Calculated properties

* Pd₂SnSe₃ (0001) surface (P3̄m1), 5.0 Å film: PET-OMat-S (machine-learned potential) surface energy 0.26 J/m2
* Ti₂Ni₂Al (101) surface (P4/mbm), 9.6 Å film: HSEsol work function 3.73 eV
* LiMgCl₂Br (010) surface (P2₁/m), 5.6 Å film: WC (remark: doubtful: it includes the strain energy of another functional's geometry) surface energy 0.35 J/m2
* CsO₃Br (112̄0) surface (R3m), 12.9 Å film: MACE-MPA-0 (machine-learned potential) surface energy 0.17 J/m2
* Mo₆CuPt (Pm3̄): LDA volume 14.5 Å³/atom
* YZrAs (100) surface (P4/nmm), 6.1 Å film: vdW-DF-cx theoretical band gap 0.00 eV
* VWMoGe₆ (100) surface (Fmm2), 7.0 Å film: WC net magnetic moment 0.17 μB/atom
* Zr₈Ni₃Au (C222), Cu_Ni center (site 1 of 3), 1 in 9: r2SCAN lattice constant a 5.251 Å, lattice constant b 9.418 Å, lattice constant c 9.265 Å, mean distance from the doped site to its 10 nearest neighbours 2.766 Å, change in volume per atom 0.254 %